- Cd2MnSbO6 [C2/m], Bi on the Cd site (Bi_{Cd}), 1 of 8 replaced: DD-RSH-CAM (remark: not the ground state; doubtful) calculated largest eigenvalue gap in the neighborhood of the Fermi level 1.349 eV
- Cs2HfF4Cl2 [C2/m]: HSE06 calculated largest eigenvalue gap in the neighborhood of the Fermi level 7.290 eV, calculated highest occupied to lowest unoccupied eigenvalue gap 7.290 eV
- Fr2MgS2 [Ibam], Sb on the S site (Sb_{S}), 1 of 12 replaced: HSE06 calculated largest eigenvalue gap in the neighborhood of the Fermi level 1.181 eV, calculated highest occupied to lowest unoccupied eigenvalue gap 1.159 eV, net spin magnetisation per cell 1 μ_B, highest spin magnetic moment among all atomic sites 0.419 μ_B
- AgBiW2O8 [C2/m], neutral O vacancy (site 3 of 5), 24-atom cell: PBEsol calculated largest eigenvalue gap in the neighborhood of the Fermi level 1.097 eV, calculated highest occupied to lowest unoccupied eigenvalue gap 1.097 eV
- CdZn3Se2Te2 [P3m1]: r2SCANh calculated largest eigenvalue gap in the neighborhood of the Fermi level 0.947 eV, calculated highest occupied to lowest unoccupied eigenvalue gap 0.947 eV
- hexagonal InGaO3 [P63/mmc], Te on the Ga site (Te_{Ga}), 12.5% Te-doped: optPBE-vdW calculated largest eigenvalue gap in the neighborhood of the Fermi level 0.983 eV, calculated highest occupied to lowest unoccupied eigenvalue gap 0.000 eV [measured: undoped InGaO3 (β-Ga2O3 type, C2/m): band gap 3.3 eV (approximate)]
- K3B6O10Cl [R3m]: LDA calculated largest eigenvalue gap in the neighborhood of the Fermi level 5.156 eV, calculated highest occupied to lowest unoccupied eigenvalue gap 5.156 eV
- platinum pernitride [Pa-3]: evGW0@r2SCAN calculated largest eigenvalue gap in the neighborhood of the Fermi level 2.223 eV, calculated highest occupied to lowest unoccupied eigenvalue gap 2.223 eV
- ordered Cd0.5Hg0.5Te [P21/c], neutral Te-site vacancy (V_{Te}) (site 2 of 2), cell size N_atoms = 32: DSH calculated largest eigenvalue gap in the neighborhood of the Fermi level 1.449 eV, calculated highest occupied to lowest unoccupied eigenvalue gap 1.449 eV
- Sc2CrH6 [Fm-3m], vanadium on the Cr site, 1 of 4 replaced: HSE06 (remark: doubtful) calculated largest eigenvalue gap in the neighborhood of the Fermi level 0.926 eV
- GeGa2O4 [Ama2]: DD-r2SCANH calculated largest eigenvalue gap in the neighborhood of the Fermi level 5.942 eV, calculated highest occupied to lowest unoccupied eigenvalue gap 5.942 eV
- NaMg2AlS4 [I-42m], neutral Na-site vacancy (V_{Na}), cell size N_atoms = 64: HISS calculated largest eigenvalue gap in the neighborhood of the Fermi level 4.337 eV, net spin magnetisation per cell 1 μ_B, highest spin magnetic moment among all atomic sites 0.155 μ_B
- LiBC2O4F2 [Cmcm]: HSE06 calculated largest eigenvalue gap in the neighborhood of the Fermi level 5.705 eV, calculated highest occupied to lowest unoccupied eigenvalue gap 5.705 eV
- Cs4HBr3 [Cmmm], neutral interstitial H (H_{i}), cell size N_atoms = 32: B3LYP calculated largest eigenvalue gap in the neighborhood of the Fermi level 2.651 eV, calculated highest occupied to lowest unoccupied eigenvalue gap 1.147 eV, net spin magnetisation per cell 1 μ_B, highest spin magnetic moment among all atomic sites 0.025 μ_B
- double perovskite Ca2AlTaO6, F on the O site (F_{O}) (site 1 of 3), 1 of 24 replaced: RS-DDH calculated largest eigenvalue gap in the neighborhood of the Fermi level 4.427 eV, calculated highest occupied to lowest unoccupied eigenvalue gap 2.183 eV, net spin magnetisation per cell 1 μ_B, highest spin magnetic moment among all atomic sites 0.431 μ_B
- In2Ta2CO7 [P1], large pair separation: HSE06 (remark: doubtful) calculated largest eigenvalue gap in the neighborhood of the Fermi level 1.715 eV
- AgRhSnS4 [Imma]: AK13 calculated largest eigenvalue gap in the neighborhood of the Fermi level 1.262 eV, calculated highest occupied to lowest unoccupied eigenvalue gap 1.262 eV
- trirutile-type lithium hexafluorogermanate, Pb on the Li site (Pb_{Li}), 1 of 8 replaced: PBEsol calculated largest eigenvalue gap in the neighborhood of the Fermi level 2.810 eV, calculated highest occupied to lowest unoccupied eigenvalue gap 0.244 eV
- K3YB2O6 [Pnnm]: r2SCAN calculated largest eigenvalue gap in the neighborhood of the Fermi level 3.749 eV, calculated highest occupied to lowest unoccupied eigenvalue gap 3.749 eV
- KNaS [Pnma], I substituting for S, 1 in 8: LDA calculated largest eigenvalue gap in the neighborhood of the Fermi level 2.001 eV, calculated highest occupied to lowest unoccupied eigenvalue gap 0.000 eV
- ordered W0.5Mo0.5S1.5Se0.5 [Pmc21], Br on the S site (Br_{S}) (site 3 of 3), 1 of 12 replaced: r2SCAN+D3(BJ) calculated largest eigenvalue gap in the neighborhood of the Fermi level 0.661 eV, calculated highest occupied to lowest unoccupied eigenvalue gap 0.000 eV
- LiZn2AlO4 [I-42m], neutral Li-on-Al antisite, 40-atom cell: HSE06 calculated largest eigenvalue gap in the neighborhood of the Fermi level 3.381 eV, calculated highest occupied to lowest unoccupied eigenvalue gap 0.000 eV, net spin magnetisation per cell 2 μ_B, highest spin magnetic moment among all atomic sites 0.348 μ_B
- Cu2MoSe4, sheet: HSE12s calculated largest eigenvalue gap in the neighborhood of the Fermi level 1.627 eV, calculated highest occupied to lowest unoccupied eigenvalue gap 1.627 eV
- TaCoSi [F-43m]: r2SCAN+rVV10 calculated largest eigenvalue gap in the neighborhood of the Fermi level 1.458 eV, calculated highest occupied to lowest unoccupied eigenvalue gap 1.458 eV
- ScSb3Se6 [Cm]: HSE06+D3(BJ) calculated largest eigenvalue gap in the neighborhood of the Fermi level 0.711 eV, calculated highest occupied to lowest unoccupied eigenvalue gap 0.711 eV
- Li2CaMgCl6 [R3]: HSE06 calculated largest eigenvalue gap in the neighborhood of the Fermi level 6.990 eV, calculated highest occupied to lowest unoccupied eigenvalue gap 6.990 eV
- In5GaTeSe5, neutral Te antisite on the Se site (Te_{Se}) (site 2 of 5) in a sheet, cell size N_atoms = 36: HSE06 calculated largest eigenvalue gap in the neighborhood of the Fermi level 2.277 eV, calculated highest occupied to lowest unoccupied eigenvalue gap 2.277 eV
- HfSnTe4 [Cmc21], neutral Sn-site vacancy (V_{Sn}), cell size N_atoms = 36: rVV10 calculated largest eigenvalue gap in the neighborhood of the Fermi level 0.211 eV, calculated highest occupied to lowest unoccupied eigenvalue gap 0.000 eV
- Ba3SrTa2O9 [P-3m1], Re on the Ta site (Re_{Ta}), 1 of 4 replaced: HSE06 calculated largest eigenvalue gap in the neighborhood of the Fermi level 1.836 eV, calculated highest occupied to lowest unoccupied eigenvalue gap 0.717 eV, net spin magnetisation per cell 1.997 μ_B, highest spin magnetic moment among all atomic sites 1.573 μ_B
- Y2S2Se [Immm], Cl on the S site (Cl_{S}), 1 of 14 replaced: HSE06+SOC (remark: doubtful: the cells may be in different spin or electronic states, so their differences needn't come from the stated change) calculated largest eigenvalue gap in the neighborhood of the Fermi level 2.403 eV
- AgCd2InS4 [Cm], Sb on the Cd site (Sb_{Cd}) (site 2 of 2), 1 of 8 replaced: r2SCAN+SOC calculated largest eigenvalue gap in the neighborhood of the Fermi level 0.903 eV, calculated highest occupied to lowest unoccupied eigenvalue gap 0.000 eV
- CdInSbTe [R3m], As on the Sb site (As_{Sb}), 1 of 7 replaced: HSE06 calculated largest eigenvalue gap in the neighborhood of the Fermi level 0.668 eV, calculated highest occupied to lowest unoccupied eigenvalue gap 0.668 eV